Simulation summary

| compound | symmetry | case | functional | result |
|---|---|---|---|---|
| CuMnVO4 | Cmcm | (010) surface, on: cation | DFT (r2SCAN) | CO adsorption energy at a metal or metalloid cation site -0.77 eV; H2O adsorption energy at a metal or metalloid cation site -0.87 eV; E_ads(CO) − E_ads(H2O) on a metal or metalloid ion 0.11 eV |
| BaPtO2 | Pnma | (001) surface, on: cation | DFT (r2SCAN) | CO adsorption energy at a metal or metalloid cation site -0.48 eV; H2O adsorption energy at a metal or metalloid cation site -1.14 eV; E_ads(CO) − E_ads(H2O) on a metal or metalloid ion 0.66 eV |
| PbTcO3 | R-3c | (01-18) surface, on: cation | DFT (r2SCAN) | CO adsorption energy at a metal or metalloid cation site -1.25 eV |
| CuVO3 | C2/c | (110) surface, on: cation | r2SCAN+U | CO adsorption energy at a metal or metalloid cation site -1.20 eV; H2O adsorption energy at a metal or metalloid cation site -0.49 eV; E_ads(CO) − E_ads(H2O) on a metal or metalloid ion -0.72 eV |
| Ti2O3 (titanium sesquioxide) | Immm | (130) surface, on: cation, u: Ti 3 | r2SCAN+U with 3 eV on Ti | CO adsorption energy at a metal or metalloid cation site -0.68 eV |
| Co2Cr3O12 | Pbcn | (100) surface, on: cation | DFT (r2SCAN) | CO adsorption energy at a metal or metalloid cation site -1.28 eV; H2O adsorption energy at a metal or metalloid cation site -1.34 eV; E_ads(CO) − E_ads(H2O) on a metal or metalloid ion 0.06 eV |
| LiMg14Ni4MoO20 | P2_1/m | (001) surface, on: cation | r2SCAN+U | CO adsorption energy at a metal or metalloid cation site -1.20 eV; H2O adsorption energy at a metal or metalloid cation site -0.85 eV; E_ads(CO) − E_ads(H2O) on a metal or metalloid ion -0.35 eV |
| Mg2VO3 | Immm | (001) surface, on: cation | r2SCAN+U | CO adsorption energy at a metal or metalloid cation site -1.27 eV; H2O adsorption energy at a metal or metalloid cation site -0.71 eV; E_ads(CO) − E_ads(H2O) on a metal or metalloid ion -0.56 eV |
| CuMn2AlO6 | P-1 | (001) surface, on: cation | r2SCAN+U | CO adsorption energy at a metal or metalloid cation site -2.12 eV |
| Cu2Ti8O17 | P-1 | (100) surface, on: cation | r2SCAN+U | CO adsorption energy at a metal or metalloid cation site -1.24 eV; H2O adsorption energy at a metal or metalloid cation site -0.77 eV; E_ads(CO) − E_ads(H2O) on a metal or metalloid ion -0.47 eV |
| Sc7V9O24 | P1 | (11-3) surface | r2SCAN+U | CO adsorption energy at a metal or metalloid cation site -0.67 eV |
| Cu2MoO4 | R-3 | (01-12) surface, on: cation | r2SCAN+U | CO adsorption energy at a metal or metalloid cation site -1.23 eV; H2O adsorption energy at a metal or metalloid cation site -0.70 eV; E_ads(CO) − E_ads(H2O) on a metal or metalloid ion -0.53 eV |
| cuprite copper(I) oxide | - | (111) surface, on: cation | DFT (r2SCAN) | CO adsorption energy at a metal or metalloid cation site -1.60 eV; H2O adsorption energy at a metal or metalloid cation site -1.02 eV; E_ads(CO) − E_ads(H2O) on a metal or metalloid ion -0.58 eV |
| ScTi2O5 | Cc | (010) surface | r2SCAN+U | CO adsorption energy at a metal or metalloid cation site -0.75 eV |
| Ba8Pd8O23 | P-1 | (02-1) surface, on: cation | DFT (r2SCAN) | CO adsorption energy at a metal or metalloid cation site -0.27 eV; H2O adsorption energy at a metal or metalloid cation site -1.00 eV; E_ads(CO) − E_ads(H2O) on a metal or metalloid ion 0.73 eV |
| Sr2CeRuO6 | P2_1/c | (11-2) surface, on: cation | DFT (r2SCAN) | CO adsorption energy at a metal or metalloid cation site -1.83 eV |